Calculated properties

Task: estimate the r²SCAN+D3(BJ) result for a neutral Te-on-I antisite (TeI) in ScTeI (#156) (supercell of 27 atoms) (remark: doubtful).
Answer: net spin magnetisation per cell 0.204 Bohr magnetons and highest spin magnetic moment among all atomic sites 0.038 Bohr magnetons

Q: What does PBEsol+SOC give for substitutional Na on the Ta site (NaTa) (site 1 of 2) in SrTa4O11 (#182) (1 out of 8)?
A: The net spin magnetisation per cell is 3.99 Bohr magnetons, the highest spin magnetic moment among all atomic sites is 0.448 Bohr magnetons and the maximum absolute site-resolved orbital moment m_orb is 0.006 Bohr magnetons.